Simulation summary

fluorinated wurtzite ZnO(0001), with 5.6 bridging F per nm² was studied in r2SCAN ΔSCF on r2SCAN+rVV10 geometries (remark: its lab check passed, but had no case like this; the slab has an unscreened polarization field), where its core-level O 1s binding energy (interior line, about 5 Å deep, from the vacuum level, calibrated to one measured line) equals 535.95 eV.
A surface O atom (bonded to Si, and to Hf of the adsorbate; 0.3 Å below the adsorbate-free surface's top heavy atom) beside the adsorbed product of the step O-Hf(NEtMe)3* + MeNH2 → O-Hf(NHMe)(NEtMe)2* + HNEtMe (earlier: Hf(NEtMe)4 binds at O-H and loses NEtMe as HNEtMe) on low-cristobalite SiO2 (101) facet terminated by single silanols at 4.9/nm² (adsorbate coverage of 0.61 per nm²) was studied in r2SCAN ΔSCF on r2SCAN+rVV10 geometries (remark: its lab check passed, but had no case like this; the product may have lower forms), where its core-level O 1s binding energy (from the vacuum level of the adsorbate-free surface, calibrated to one measured line) equals 536.34 eV, its core-level O 1s binding-energy shift (relative to the substrate's own line) equals -1.63 eV, its initial-state part of the O 1s shift (relative to the substrate's own line) equals -0.96 eV and its final-state (screening) part of the O 1s shift (relative to the substrate's own line) equals -0.67 eV.
An O atom (bonded to C, and to Ir of the surface) of intact adsorbed Mo(CO)6 on Ir(111)-(2×2) with 0.25 ML of O in fcc sites (adsorbate coverage of 0.98 per nm²) was studied in r2SCAN ΔSCF on r2SCAN+rVV10 geometries (remark: its lab check passed, but had no case like this; partly dissociated, with a bond stretched by over 18%; at best metastable, as a reacted form is lower; a bond of the surface opens), where its core-level O 1s binding energy (from the Fermi level, calibrated to one measured line) equals 531.74 eV.
A surface O atom (bonded to 2 Hf, and to Hf of the adsorbate; 0.5 Å below the adsorbate-free surface's top heavy atom; one of 2 alike) beside the adsorbed product of the step O-H* + (O)2Hf(NEtMe)2* → (O)3Hf(NEtMe)* + HNEtMe (earlier: Hf(NEtMe)4 binds at O-H and loses NEtMe as HNEtMe, then the grafted group loses NEtMe as HNEtMe to another O-H) on hydroxylated monoclinic HfO2(-111), with 2.3 terminal OH and 2.3 bridging OH per nm² (coverage 0.76 per nm²) was studied in PBEsol ΔSCF on r2SCAN+rVV10 geometries (remark: its lab check passed, but had no case like this; the product may have lower forms), where its core-level O 1s binding energy (from the vacuum level of the adsorbate-free surface, calibrated to one measured line) equals 535.65 eV and its core-level O 1s binding-energy shift (relative to the substrate's own line) equals 0.30 eV.
Within r2SCAN ΔSCF on r2SCAN+rVV10 geometries, an O atom (in ClMoO2; bonded to Mo, and to 3 Co of the surface) of reacted MoO2Cl2 (split into ClMoO2 (on Co) and Cl (on Co)) on pristine Co(0001) (adsorbate coverage of 1.19 per nm²) (remark: its lab check passed, but had no case like this; other products may be lower) is found to have a core-level O 1s binding energy (from the Fermi level, calibrated to one measured line) of 530.43 eV.
Within PBEsol ΔSCF on r2SCAN+rVV10 geometries, a surface O atom (bonded to H and In, and to Al of the adsorbate; 0.4 Å above the adsorbate-free surface's top heavy atom) beside the adsorbed product of the step O-AlMeCl* + H2O → O-AlCl(OH)* + CH4 (earlier: AlMe2Cl monomer binds at O-H and loses Me as CH4) on amorphous InGaZnO4 with 6.9 OH per nm² (coverage 0.86 per nm²) (remark: its lab check passed, but had no case like this; one small patch, and a learned potential made the glass; the surface is metastable, as it has a lower form; the product may have lower forms) is found to have a core-level O 1s binding energy (from the vacuum level of the adsorbate-free surface, calibrated to one measured line) of 537.71 eV and a core-level O 1s binding-energy shift (relative to the substrate's own line) of 3.07 eV.
Within PBEsol ΔSCF on r2SCAN+rVV10 geometries, an O atom (in C8H8O2Ru; bonded to C; one of 2 alike) of reacted tricarbonyl(1,3-cyclohexadiene)ruthenium (split into C8H8O2Ru (on Cu) and CO (on Cu)) on pristine Cu(111) (adsorbate coverage of 1.14 per nm²) (remark: its lab check passed, but had no case like this; other products may be lower) is found to have a core-level O 1s binding energy (from the Fermi level, calibrated to one measured line) of 532.06 eV.
Within PBEsol ΔSCF on r2SCAN geometries, an O atom (bonded to 2 Ta at 1.83 to 2.02 Å with an angle of 139°; 4.0 Å into the amorphous Ta2O5 from the electrode's outer plane) in a stack of TiN(001)–amorphous Ta2O5–TiN(001) junction with O added at an areal density of 5.2 nm⁻² (remark: atoms' shifts narrowly missed their lab check; one small model of the interface; the oxide's binding energies are probably too high) is found to have a core-level O 1s binding energy (from the Fermi level, calibrated to one measured line) of 530.78 eV.
A surface O atom (bonded to 2 Al, and to Si of the adsorbate; accepting an H bond from O; 0.2 Å above the adsorbate-free surface's top heavy atom) beside the adsorbed product of the step O-H* + SiHCl3 → O-SiHCl2* + HCl on hydroxylated α-Al2O3(0001) termination with 15.3 μ-OH/nm² (adsorbate coverage of 0.73 per nm²) was studied in r2SCAN ΔSCF on r2SCAN+rVV10 geometries (remark: its lab check passed, but had no case like this; the product may have lower forms), where its core-level O 1s binding energy (from the vacuum level of the adsorbate-free surface, calibrated to one measured line) equals 535.40 eV, its core-level O 1s binding-energy shift (relative to the substrate's own line) equals 1.16 eV, its initial-state part of the O 1s shift (relative to the substrate's own line) equals 0.89 eV and its final-state (screening) part of the O 1s shift (relative to the substrate's own line) equals 0.27 eV.
Within PBEsol ΔSCF on r2SCAN+rVV10 geometries, a surface O atom (bonded to 3 Ti, and to Mo of the adsorbate; level with the adsorbate-free surface's top heavy atom) beside the adsorbed product of the step O-H* + MoO2Cl2 → O-MoO2Cl* + HCl on TiN(111) slab capped by a complete O plane in place of the next N plane, with one O–H bond per three capping O atoms (adsorbate coverage of 1.08 per nm²) (remark: its lab check passed, but had no case like this; an idealized termination; the product may have lower forms) is found to have a core-level O 1s binding energy (from the Fermi level, calibrated to one measured line) of 531.84 eV.
An O atom (bonded to 3 Hf at 2.08 to 2.27 Å; 2.3 Å from the defect's centre; 4.7 Å into the monoclinic HfO2(010) from the electrode's outer plane) at an O vacancy (4.3 Å into the monoclinic HfO2(010) from the electrode's outer plane) in a stack of O-enriched TiN(001)/monoclinic HfO2(010)/TiN(001) heterostructure (O excess of 3.7 nm⁻²) was studied in LAK ΔSCF on r2SCAN geometries (remark: atoms' shifts narrowly missed their lab check; one small model of the interface; includes a wider rearrangement of the stack; the oxide's binding energies are probably too high), where its core-level O 1s binding energy (from the Fermi level, calibrated to one measured line) equals 530.90 eV.
An O atom (bonded to N of the surface; accepting 2 H bonds from N) of adsorbed atomic O on NH2/NH-terminated β-Si3N4(0001) with 6.0 NH2 nm⁻² and 6.0 NH nm⁻² (adsorbate coverage of 0.67 per nm²) was studied in PBEsol ΔSCF on r2SCAN+rVV10 geometries (remark: its lab check passed, but had no case like this; at best metastable, as a reacted form is lower), where its core-level O 1s binding energy (from the vacuum level of the adsorbate-free surface, calibrated to one measured line) equals 534.62 eV.
Within PBEsol ΔSCF on r2SCAN+rVV10 geometries, an O atom (bonded to H and C, and to Si of the surface) of intact adsorbed CF3COOH on bare CoSi2(111), ending in a Si-Co-Si trilayer (coverage 0.91 per nm²) (remark: its lab check passed, but had no case like this; at best metastable, as a reacted form is lower) is found to have a core-level O 1s binding energy (from the Fermi level, calibrated to one measured line) of 533.66 eV.
Within RPBE ΔSCF on r2SCAN+rVV10 geometries, an O atom (in ClMoO; bonded to Mo, and to Ru of the surface) of reacted MoOCl4 (split into ClMoO (on Ru) and 3 × Cl (on Ru)) on pristine Ru(0001) (adsorbate coverage of 0.99 per nm²) (remark: its lab check passed, but had no case like this; other products may be lower) is found to have a core-level O 1s binding energy (from the Fermi level, calibrated to one measured line) of 529.84 eV.
Within PBEsol ΔSCF on r2SCAN+rVV10 geometries, a surface O atom (bonded to Si, and to C of the adsorbate; level with the adsorbate-free surface's top heavy atom) beside reacted CF2 (turned into CHF2 (with H from the slab, on O)) on Si(100)-2×1 surface saturated with H–Si–Si–OH dimers, all oriented the same way within a row (adsorbate coverage of 0.85 per nm²) (remark: other products may be lower) is found to have a core-level O 1s binding energy (from the vacuum level of the adsorbate-free surface, calibrated to one measured line) of 537.03 eV.
The mean line of the regular O atoms inside the amorphous SiO2 in a stack of SiO2/4H-SiC(11-20) interface was studied in PBEsol ΔSCF on HSE06 geometries (remark: one small model of the interface), where its core-level O 1s binding energy (from the valence band maximum of 4H-SiC, calibrated to one measured line) equals 531.57 eV.
Within HSE06 ΔSCF on r2SCAN+rVV10 geometries, a surface O atom (bonded to 4 Mg, and to Ti of the adsorbate; 0.4 Å above the adsorbate-free surface's top heavy atom) beside intact adsorbed Ti(NMe2)4 on clean MgO(100) (adsorbate coverage of 0.71 per nm²) (remark: its lab check passed, but had no case like this) is found to have a core-level O 1s binding energy (from the vacuum level of the adsorbate-free surface, calibrated to one measured line) of 533.79 eV and a core-level O 1s binding-energy shift (relative to the substrate's own line) of 0.09 eV.
An O atom (bonded to 2 Si at 1.66 to 1.67 Å and 1 Ru at 2.44 Å; 2.5 Å into the amorphous SiO2 from the electrode's outer plane) in a stack of metal-insulator-metal stack (amorphous SiO2, Ru(0001) electrodes, O excess of 1.1 atoms/nm²) was studied in r2SCAN ΔSCF (remark: atoms' shifts narrowly missed their lab check; one small model of the interface; the oxide's binding energies are probably too high), where its core-level O 1s binding energy (from the Fermi level, calibrated to one measured line) equals 532.17 eV.
An O atom (bonded to 3 Ti at 2.19 to 2.21 Å and 2 Zr at 2.32 to 2.39 Å; 3.0 Å from the defect's centre; 1.4 Å outside the electrode's outer plane that the polarization points away from) at C on O's site (1.4 Å outside the electrode's outer plane that the polarization points away from) in a stack of o-Hf0.5Zr0.5O2 layer with TiN(111) contacts on both sides and a surplus of 5.6 O atoms per nm² was studied in PBEsol ΔSCF on r2SCAN geometries (remark: atoms' shifts narrowly missed their lab check; one small model of the interface; the oxide has a head-to-head domain wall; the oxide's binding energies are probably too high), where its core-level O 1s binding energy (from the Fermi level, calibrated to one measured line) equals 531.33 eV.
An O atom (in Cl2MoO2; bonded to Mo) of reacted MoO2Cl2 (split into ClMoO2 (on Ga and N) and Cl (on Ga)) on clean GaN(10-10) (adsorbate coverage of 1.01 per nm²) was studied in r2SCAN ΔSCF on r2SCAN+rVV10 geometries (remark: its lab check passed, but had no case like this; other products may be lower; less sure, as electrons probably drifted into a level that the hole pulls down), where its core-level O 1s binding energy (from the vacuum level of the adsorbate-free surface, calibrated to one measured line) equals 536.04 eV.
An O atom (bonded to N) of intact adsorbed NO on clean RuAl(110) (adsorbate coverage of 1.00 per nm²) was studied in RPBE ΔSCF on r2SCAN+rVV10 geometries (remark: its lab check passed, but had no case like this; at best metastable, as a reacted form is lower), where its core-level O 1s binding energy (from the Fermi level, calibrated to one measured line) equals 532.24 eV.
An O atom (in C5H8O2; bonded to H and C; donating an H bond to O) of reacted acetylacetone (enol) (inserted into a surface Ge-Si bond) on OH/H-terminated Si0.5Ge0.5(100) (OH on Si and H on Ge of each dimer, alternating sides along the row) (adsorbate coverage of 0.82 per nm²) was studied in HSE06 ΔSCF on r2SCAN+rVV10 geometries (remark: one random arrangement of the alloy; other products may be lower), where its core-level O 1s binding energy (from the vacuum level of the adsorbate-free surface, calibrated to one measured line) equals 537.30 eV.
The mean line of the regular O atoms inside the amorphous SiO2 in a stack of Si(110)–SiO2 interface model 2 was studied in r2SCAN ΔSCF on HSE06 geometries (remark: one small model of the interface), where its core-level O 1s binding energy (from the valence band maximum of Si, calibrated to one measured line) equals 532.49 eV.
Within PBEsol ΔSCF on r2SCAN geometries, an O atom (bonded to 1 Hf at 2.10 Å and 2 Zr at 2.12 to 2.17 Å; 3.9 Å into the orthorhombic Hf0.5Zr0.5O2 from the electrode's outer plane that the polarization points away from) in a stack of orthorhombic Hf0.5Zr0.5O2 film between (001)-oriented tungsten electrodes (remark: atoms' shifts narrowly missed their lab check; one small model of the interface; the oxide's binding energies are probably too high) is found to have a core-level O 1s binding energy (from the Fermi level, calibrated to one measured line) of 530.76 eV.
Within PBEsol ΔSCF on r2SCAN+rVV10 geometries, a surface O atom (bonded to 2 Zr, and to Hf of the adsorbate; 0.7 Å below the adsorbate-free surface's top heavy atom) beside the adsorbed product of the step O-H* + HfCl4 → O-HfCl3* + HCl on hydroxylated monoclinic ZrO2(001) surface (7.5 bridging OH/nm²) (adsorbate coverage of 0.93 per nm²) (remark: its lab check passed, but had no case like this; the product may have lower forms) is found to have a core-level O 1s binding energy (from the vacuum level of the adsorbate-free surface, calibrated to one measured line) of 534.91 eV and a core-level O 1s binding-energy shift (relative to the substrate's own line) of -0.22 eV.